First-principles data

1. LaYCu2O2Se2 (P4mm): DFT-r2SCAN shear modulus 32.4 GPa, E 86.4 GPa, Poisson's ratio σ 0.33, calculated density 6.55 g/cc, bulk modulus −V(∂P/∂V) 83.9 GPa, A_U 1.4
2. TaRhGaO6 (P42nm, no. 102): DFT-HSE06 largest sphere-integrated Rh moment magnitude 0.56 Bohr magnetons